Calculated properties

Sc₁₂Cu₆Sn (Im-3, #204) was studied in DFT (r2SCAN), where its quadrupole coupling size (Cu) equals 36.1 MHz, its highest NQR line (Cu) equals 20.7 MHz and its field gradient Vzz (Sn) equals 0.00 ×10²¹ V/m².
Hf₄Co₂IrCu (R-3m, #166) was studied in DFT (r2SCAN), where its states at Fermi level with spin-orbit coupling equals 0.37 per eV per atom and its cohesive energy with spin-orbit coupling equals 5.98 eV/atom.